Ni$_{2}$Rh$_{3}$Pt$_{4}$ (No. 12) was studied in r2SCAN, where its elastic constant C$_{44}$ equals 137 GPa, its elastic constant C$_{55}$ equals 96.1 GPa, its elastic constant C$_{66}$ equals 132 GPa, its elastic constant C$_{15}$ equals 22.3 GPa, its elastic constant C$_{25}$ equals 8.0 GPa and its elastic constant C$_{35}$ equals -23.6 GPa.
aluminium vanadate (No. 30) was studied in r2SCAN, where its elastic constant C$_{11}$ equals 441 GPa, its elastic constant C$_{12}$ equals 150 GPa, its elastic constant C$_{13}$ equals 131 GPa, its elastic constant C$_{22}$ equals 349 GPa, its elastic constant C$_{23}$ equals 142 GPa and its elastic constant C$_{33}$ equals 315 GPa.
Cs$_{4}$U(SCN)$_{8}$ (No. 85) was studied in r2SCAN+rVV10, where its elastic constant C$_{11}$ equals 18.7 GPa, its elastic constant C$_{12}$ equals 4.3 GPa, its elastic constant C$_{13}$ equals 7.2 GPa, its elastic constant C$_{33}$ equals 18.1 GPa, its elastic constant C$_{44}$ equals 3.4 GPa and its elastic constant C$_{66}$ equals 4.0 GPa.
Cr2(PO4)Br (P21/c) was studied in r2SCAN+U, where its elastic constant C$_{11}$ equals 196 GPa, its elastic constant C$_{12}$ equals 44.0 GPa, its elastic constant C$_{13}$ equals 38.0 GPa, its elastic constant C$_{22}$ equals 151 GPa, its elastic constant C$_{23}$ equals 10.2 GPa and its elastic constant C$_{33}$ equals 130 GPa.
Bi1 Br6 Fr2 Na1 (Fm-3m, cubic) was studied in r2SCAN+rVV10, where its elastic constant C$_{11}$ equals 42.4 GPa, its elastic constant C$_{12}$ equals 9.1 GPa and its elastic constant C$_{44}$ equals 8.4 GPa.
Within r2SCAN, ZrCoCu$_{2}$ (No. 139) is found to have an elastic constant C$_{11}$ of 207 GPa, an elastic constant C$_{12}$ of 156 GPa, an elastic constant C$_{13}$ of 127 GPa, an elastic constant C$_{33}$ of 223 GPa, an elastic constant C$_{44}$ of 81.5 GPa and an elastic constant C$_{66}$ of 36.0 GPa.
Nb$_{2}$V$_{3}$As$_{2}$ (No. 12) was studied in r2SCAN, where its elastic constant C$_{44}$ equals 103 GPa, its elastic constant C$_{55}$ equals 63.3 GPa, its elastic constant C$_{66}$ equals 118 GPa, its elastic constant C$_{15}$ equals -10.6 GPa, its elastic constant C$_{25}$ equals 25.2 GPa and its elastic constant C$_{35}$ equals -6.2 GPa.
YPd$_{2}$Al$_{5}$ (No. 71) was studied in r2SCAN, where its elastic constant C$_{44}$ equals 46.6 GPa, its elastic constant C$_{55}$ equals 59.3 GPa and its elastic constant C$_{66}$ equals 56.3 GPa.
Within r2SCAN+U, Ag$_{2}$ZnNiF$_{6}$ (No. 2) is found to have an elastic constant C$_{45}$ of -2.8 GPa, an elastic constant C$_{46}$ of -0.6 GPa and an elastic constant C$_{56}$ of 1.1 GPa.
Within r2SCAN, TiRhPtZn (No. 119) is found to have an elastic constant C$_{11}$ of 281 GPa, an elastic constant C$_{12}$ of 173 GPa, an elastic constant C$_{13}$ of 178 GPa, an elastic constant C$_{33}$ of 284 GPa, an elastic constant C$_{44}$ of 108 GPa and an elastic constant C$_{66}$ of 144 GPa.
Ta3Nb2W (Imma) was studied in r2SCAN, where its elastic constant C$_{44}$ equals 55.3 GPa, its elastic constant C$_{55}$ equals 69.0 GPa and its elastic constant C$_{66}$ equals 54.8 GPa.
Within r2SCAN, PbBiCu$_{4}$FeS$_{6}$ (No. 26) is found to have an elastic constant C$_{11}$ of 125 GPa, an elastic constant C$_{12}$ of 56.6 GPa, an elastic constant C$_{13}$ of 37.8 GPa, an elastic constant C$_{22}$ of 109 GPa, an elastic constant C$_{23}$ of 43.0 GPa and an elastic constant C$_{33}$ of 106 GPa.